Compound & Symmetry & Case & Functional & Remark & Result \\
\hline
Hf2RhAu3 & P4mm & - & DFT-r2SCAN & - & DOS near EF (about ±0.4 eV) 0.412 states/eV per atom \\
CoGeTe & Pbca & (001) facet, 5.5 Å thick layer & DFT-HSE06 & - & mean nearest-neighbour distance 2.351 Å; film thickness (nucleus to nucleus) 3.928 Å; minimum nearest-neighbour distance 2.277 Å \\
Ca3TaNb3N8 & R-3m & neutral Ta on the Nb site, 30-atom supercell, referenced to the pure elements & r²SCAN+SOC & doubtful: it includes the strain energy of another functional's geometry & E_f -0.35 eV \\
TmVO4 & I41/amd & (100) surface, 3.5 Å film & DFT-PBEsol & - & highest spin moment of any atom 1.785 Bohr magnetons \\
AlB2N2P & P3m1 & substitutional C on the P site (3-fold site), 12.5% C doping & DFT-HSE06 & doubtful: the k-mesh, or the interpolation on it, may be too coarse & DOS near EF (about ±0.4 eV) 0.071 states/eV per atom \\
Ge & P42/mnm & (101) surface, 9.7 Å film, hydrogen-capped & rev-vdW-DF2 & - & ionisation energy 5.17 eV \\
PdAu12Ag3 & P4/mmm & neutral Au vacancy (site 4 of 5), 32-atom supercell, referenced to the pure elements & DFT-r2SCAN & - & E_f 0.67 eV \\
BaPtSn3 & I4mm & - & DFT-r2SCAN & - & DOS near EF (about ±0.4 eV) 0.325 states/eV per atom \\
CaY2O4 & Cmcm & substitutional Sr on the Y site, on 1 of 8 sublattice sites & DFT-r2SCAN & - & a 3.332 Å; cell length b 11.14 Å; c lattice constant 10.84 Å; mean distance between the dopant and its 6 nearest neighbours 2.472 Å; relative change in volume per atom 1.918 % \\
InGa5P6 & P2 & neutral Ga vacancy (site 1 of 3), 24-atom cell, from the pure elements & DFT-r2SCAN & - & E_f 4.64 eV \\
In3Ga4AlN8 & R3m & neutral In vacancy (site 3 of 3), 48-atom cell & HSE03 & - & calculated largest spacing between adjacent energy levels near the Fermi level 0.552 eV; calculated HOMO-LUMO gap 0.552 eV; total spin moment per cell 3 Bohr magnetons; highest spin moment of any atom 0.639 Bohr magnetons \\
La2CdZnSbPO2 & I212121 & - & MACE-MPA-0 (machine-learned potential) & - & incompressibility 72 GPa \\
ZrAu2Al2 & - & slab model of the (100) surface, thickness ≈ 8 Å, In substituted for the outermost Al & DFT-HSE06 & doubtful: the cells may differ in a second way, such as a distortion that only some of them made, so their differences needn't come from the stated change & work function φ 4.22 eV \\
MgZn3SeTe3 & Pmm2 & - & GAM & - & cell volume per atom 30.5 Å3/atom \\
CaMg5Sn6 & - & slab model of the (010) surface, film thickness ca. 14 Å, Miller indices {110} in the underlying tetragonal lattice, Li substitution at the outermost Mg positions & DFT-PBEsol & - & mean nearest-neighbour distance 3.062 Å; vertical distance between the top and bottom atoms 11.87 Å; nearest-neighbor distance between a substituted site and the rest of the film 3.023 Å \\
La2Ni4AlP3 & P-4m2 & neutral La vacancy, 30-atom cell, from the pure elements & mBEEF & doubtful: it includes the strain energy of another functional's geometry & E_f 4.56 eV \\
NbPt9Zn2 & P4/mmm & substitutional Li on the Zn site, on 1 of 4 sublattice sites & DFT-PBEsol & - & ΔE_sub -0.05 eV \\
SrTe2 & I4/mcm & (100) facet, 10.4 Å thick layer & PET-MAD-S 1.6 (machine-learned potential) & - & specific surface energy 0.46 J/m2 \\
CsScHgF6 & P312 & substitutional O on the F site, 16.7% O doping & DFT-HSE06 & - & c lattice constant 6.301 Å \\
Mo3ReS6Se2 & Pmm2 & neutral S vacancy (next to 2 Mo and 1 Re), calculated in a cell of 24 atoms & DFT-r2SCAN & - & DOS near EF (about ±0.4 eV) 0.170 states/eV per atom \\
Rh2In2Sn & P-3m1 & (10-10) facet, 7.7 Å thick layer & r²SCAN+SOC & - & DOS near EF (about ±0.2 eV) 0.512 states/eV per atom \\
BaRh2In & R-3m & (11-20) surface, 9.2 Å film & SevenNet-0 (machine-learned potential) & - & specific surface energy 0.86 J/m2 \\
TlSbP2S6 & P21 & substitutional In on the Tl site, on 1 of 4 sublattice sites & TM & doubtful: it includes the strain energy of another functional's geometry & ΔE_sub 0.49 eV \\
Ru11Rh3 & P3m1 & - & DFT (LDA) & - & DOS near EF (about ±0.4 eV) 0.952 states/eV per atom \\
Pd3Ni7 & P-6m2 & substitutional Fe on the Ni site (site 2 of 4), 14.3% Fe doping & PBEsol+DMFT & - & maximum PM-phase persistent d-shell moment 2.381 Bohr magnetons; highest instantaneous on-site magnetic moment of the d electrons 2.689 Bohr magnetons \\
anticotunnite Mg2Si & - & substitutional Cd on the Mg site (13-fold site), on 1 of 32 sublattice sites & r²SCAN+SOC & doubtful: it includes the strain energy of another functional's geometry & ΔE_sub 0.68 eV \\
Fe2Ir5Ni2 & - & (001) film, about 11 Å thick (on the ordered crystal's own axes), with Cu for the outermost Fe & DFT-PBEsol & - & DOS near EF (about ±0.2 eV) 1.205 states/eV per atom; spin polarisation of the electronic states near the Fermi level 0.71 %; highest spin moment of any atom 2.458 Bohr magnetons \\
Ni2Pd3AuZn6 & I4mm & - & DFT-r2SCAN & doubtful: the cell and its end members may not have kept one structure & mixing enthalpy with respect to P4/mmm NiAu2Zn3 and P4/mmm NiPd2Zn3 -4.557 meV/atom \\
CaNiAgGe & P4/nmm & (100) facet, 7.9 Å thick layer & DFT (LDA) & - & work function φ 3.51 eV \\
Ca2Pd2Ga & C2/c & (010) facet, 11.3 Å thick layer & DFT-HSE06 & - & calculated band gap 0.00 eV \\
La3IrAu & Cmcm & (100) facet, 8.3 Å thick layer & HSEsol & doubtful: it includes the strain energy of another functional's geometry & specific surface energy 1.03 J/m2 \\
Zr3N2S & P63/mmc & - & DFT-PBEsol & - & DOS near EF (about ±0.4 eV) 0.290 states/eV per atom \\